First-principles data

MgCoNi2C (P4/mmm, no. 123) by AM05 -> formation energy -0.15 eV per atom
LiLu2RuO6 (P21/c, no. 14), -0.8% strain applied along the [010] axis by hybrid DFT (HSE06) (remark: without LO-TO splitting) -> highest zone-center phonon 717 cm⁻¹
YNiP2 (I-4m2, no. 119) by DFT (PBEsol) -> bulk modulus 134 GPa
Al2AsBi (R3m, no. 160) by DFT (r2SCAN) -> formation energy -0.24 eV per atom